Crystal; System; Theory; Remark; E_seg at the most favorable segregation site, relative to a substitutional site in bulk Ru (negative if bound) [eV]
S impurity at the (11-24) symmetric tilt boundary with [1-100] tilt axis in hexagonal close-packed Ru; 0.65 nm² per solute atom; RPBE; the same calculation in r2SCAN missed its lab check; -2.22